DFT results

1. SiH3 adsorbed on Ru(10-15) precovered with 2.4 Me-amd per nm², 1.69 nm² cell, Me-amd: N,N'-dimethylacetamidinate: r2SCAN+rVV10//rev-vdW-DF2 (remark: the same calculation in rev-vdW-DF2 missed its lab check on clean surfaces; an adsorbed state may be short-lived; the clean surface's cell may differ in width) coverage-induced change in adsorption energy from the clean surface (positive if weaker) 0.19 eV
2. CH2CH2OH on (CH3)3CN-precovered Mo(110) (2.9 (CH3)3CN/nm²), periodic surface cell of 1.75 square nanometres: optB88-vdW//rev-vdW-DF2 (remark: the same calculation in rev-vdW-DF2 missed its lab check on clean surfaces; the clean surface was searched harder than the layer; the clean surface's cell may differ in width) coverage-induced change in adsorption energy from the clean surface (positive if weaker) 0.58 eV